Calculated properties

r2SCAN run on DyPd2Ga [#62] finished: Drude plasma energy ħΩ_p = 3.55 eV, rms band velocity at the Fermi level = 4.03 ×10⁵ m/s, product of resistivity and mean free path = 17.1 ×10⁻¹⁶ Ω m², minimum plasma frequency = 2.94 eV, Drude plasma energy (maximum over directions) = 4.34 eV, product of resistivity and electron mean free path along the most favourable axis = 11.9 ×10⁻¹⁶ Ω m²
r2SCAN run on Hg3SnH4 [#2] finished: 1s-projected electron count per H site in the occupied bands = 1.0, band center ε_1s − EF of occupied H states = -7.53 eV
r2SCAN run on BaCdIO6 [#149] finished: net spin moment with SOC = 1.00 μB per formula unit
HSE06 run on SrAg2PdCl6 [#1] finished: theoretical band gap = 2.51 eV
r2SCAN run on Th2Ni7 [R-3m] finished: bulk modulus = 158 GPa
r2SCAN run on BaMnPoO6 [#149] finished: CBM effective mass = 1.20 m₀
r2SCAN run on MgZr3P4 [#13] finished: theoretical band gap = 0.00 eV
r2SCAN run on Rb3K2IO6 [#12] finished: 2p-projected electron count per O site in the occupied bands = 5.1, mean energy of the filled oxygen 2p states measured from the valence band edge = -1.54 eV